Formula & Space group & Functional & Result \\
\hline
lanthanum gold arsenide (La3Au3As4) & C2/m, #12 & r²SCAN+rVV10 & density ρ 8.55 g/cm3; energy relative to competing phases 25 meV per atom; cohesive energy per atom 4.72 eV atom⁻¹; density of states at the Fermi level 0.14 per eV per atom \\
calcium lanthanum cobalt oxide (CaLaCoO4) & C2/m, #12 & r²SCAN & density ρ 5.92 g/cm3; energy relative to competing phases 35 meV per atom; cohesive energy per atom 5.87 eV atom⁻¹ \\
rubidium chromium hafnium oxide (Rb2CrHf2O6) & C2/m, #12 & r²SCAN & density ρ 6.42 g/cm3; energy relative to competing phases 102 meV per atom; cohesive energy per atom 5.95 eV atom⁻¹ \\
CsTaS3 & Cmc21 & r²SCAN+rVV10 & density ρ 4.93 g/cm3; energy relative to competing phases -41 meV per atom; cohesive energy per atom 5.01 eV atom⁻¹ \\
intermetallic LuRh5 & P6/mmm, #191 & r²SCAN & density ρ 11.65 g/cm3; energy relative to competing phases 112 meV per atom; cohesive energy per atom 5.54 eV atom⁻¹; density of states at the Fermi level 1.16 per eV per atom \\
CoO8RbSe2 & P-3, #147 & r²SCAN+U & density ρ 3.89 g/cm3; energy relative to competing phases 12 meV per atom \\
sodium strontium aluminum phosphide (NaSrAlP2) & P21/c, #14 & GGA-PBE & density ρ 2.83 g/cm3; energy relative to competing phases 11 meV per atom; cohesive energy per atom 3.43 eV atom⁻¹ \\
barium nickel niobium oxide (Ba2NiNbO6) & Fm-3m, #225 & r²SCAN+U & density ρ 6.63 g/cm3; energy relative to competing phases 66 meV per atom; density of states at the Fermi level 0.15 per eV per atom \\